Computed values

an O vacancy with added 2 H near the interface of amorphous HfO2 on amorphous In2O3, 1.0 Å into the amorphous HfO2 from interface 1 / r2SCAN meta-GGA (remark: one site in one model; the passivant doesn't stay bonded at the defect; this method missed its lab check) / relaxed O-H bond length, charge +4 0.978 angstrom / harmonic O-H stretching-mode wavenumber (q = +4) 3535 1/cm / O-H stretching-mode wavenumber including anharmonicity, charge state +4 3321 1/cm / harmonic O-D stretch wavenumber at charge state +4 2573 1/cm / anharmonic O–D stretching-mode wavenumber (q = +4) 2460 1/cm
tin substituting for gallium together with added hydrogen near the amorphous Al₂O₃/amorphous InGaZnO₄ interface, 6.9 Å into the a-InGaZnO₄ from interface 1 / r2SCAN meta-GGA (remark: one site in one model; this method missed its lab check) / relaxed O-H bond length, charge +2 0.992 angstrom / harmonic O-H stretching-mode wavenumber (q = +2) 3189 1/cm / O-H stretching-mode wavenumber including anharmonicity, charge state +2 2846 1/cm / harmonic O-D stretch wavenumber at charge state +2 2322 1/cm / anharmonic O–D stretching-mode wavenumber (q = +2) 2143 1/cm
V_O with H and F added, near the amorphous HfO₂/amorphous InGaZn₄O₇ interface, 0.6 Å into the a-InGaZn₄O₇ from interface 1 / r2SCAN meta-GGA (remark: one site in one model; this method missed its lab check) / relaxed O-H bond length, charge +2 0.975 angstrom / harmonic O-H stretching-mode wavenumber (q = +2) 3580 1/cm / O-H stretching-mode wavenumber including anharmonicity, charge state +2 3384 1/cm / harmonic O-D stretch wavenumber at charge state +2 2606 1/cm / anharmonic O–D stretching-mode wavenumber (q = +2) 2502 1/cm
near-interfacial W-on-In defect (H added) in Al₂O₃ (amorphous) on In₂O₃(001) (bixbyite), located in bixbyite-type In₂O₃ at a distance of 6.6 Å from interface 1 / r2SCAN meta-GGA (remark: one site in one model; the passivant doesn't stay bonded at the defect; this method missed its lab check) / relaxed O-H bond length, charge +4 0.973 angstrom / harmonic O-H stretching-mode wavenumber (q = +4) 3585 1/cm / O-H stretching-mode wavenumber including anharmonicity, charge state +4 3365 1/cm / harmonic O-D stretch wavenumber at charge state +4 2610 1/cm / anharmonic O–D stretching-mode wavenumber (q = +4) 2493 1/cm